First-principles data

[r2SCAN+rVV10] BiGaSe3 (#40): enthalpy of formation = -0.5 eV atom⁻¹